Computed values

Compound & Space group & Functional & Density of states within about 0.2 eV of the Fermi level [states/eV per atom] & Mean Fermi velocity [10⁵ m/s] \\
\hline
TaTiW$_{2}$ & Pmmm & DFT-r2SCAN & 1.182 & 4.614 \\